Compound & Case & Method & Remark & Result \\
\hline
slab model of the tetragonal ZrO₂ (101) surface (P42/nmc, free-standing, 6 cation layers) & indexed on a 3.6 × 3.6 × 5.2 Å cell, bare, doped with 1 Ge for Zr per 45 Å² cell, dopants in the second cation layer & r2SCAN on r2SCAN+rVV10 geometries & the same calculation in r2SCAN+rVV10 missed its lab check & segregation energy from the film's middle (negative if favorable) -0.079 eV per Ge \\
pristine Ru(0001) & dicarbonyl(cyclopentadienyl)cobalt adsorbed on a full inhibitor layer of acetylacetone (enol) (bound by Hacac → C5H7O2* + ½ H2; 2.5 per nm²), less one molecule per cell,, 1.57 nm² supercell & transition-state theory on optB88-vdW//r2SCAN+rVV10 & not checked against measurements; with estimated vibrations & Arrhenius parameter E_a of molecular desorption at 250 °C 0.79 eV; log10[k_des,mol (s⁻¹)] at 150 °C 7.8; log10[k_des,mol (s⁻¹)] at 250 °C 9.6; log10[k_des,mol (s⁻¹)] at 350 °C 10.8 \\